First-principles data

YMo4N5 (Pmc21, no. 26)
functional: DFT-r2SCAN
enthalpy of formation: -0.85 eV/atom

In2SiTe5 (P21/c, no. 14)
functional: r2SCAN+rVV10
enthalpy of formation: -0.26 eV/atom

YAuF6 (P4212)
functional: DFT-r2SCAN
enthalpy of formation: -2.80 eV/atom

Rh3V2O10 (P42/mnm)
functional: DFT-r2SCAN
enthalpy of formation: -1.64 eV/atom

Ba2Ni2CuN2 (C2/c, no. 15)
functional: DFT-PBEsol
enthalpy of formation: -0.39 eV/atom

Ti6V9Al (Pm-3m, no. 221)
functional: DFT-r2SCAN
enthalpy of formation: -0.13 eV/atom

YCuNiS4 (P-1)
functional: r2SCAN+rVV10
enthalpy of formation: -1.06 eV/atom

MgMnTa2Se6 (R3)
functional: r2SCAN+rVV10
enthalpy of formation: -0.89 eV/atom

ZnPtO2 (Pm, no. 6)
functional: DFT-r2SCAN
enthalpy of formation: -0.99 eV/atom

1T-silicon ditelluride (P-3m1, no. 164)
functional: r2SCAN+D4
enthalpy of formation: 0.04 eV/atom

Cu4SnTe4 (C2/m, no. 12)
functional: DFT-r2SCAN
enthalpy of formation: -0.12 eV/atom

Sr3Y2Sb4 (P1, no. 1)
functional: r2SCAN+rVV10
enthalpy of formation: -1.26 eV/atom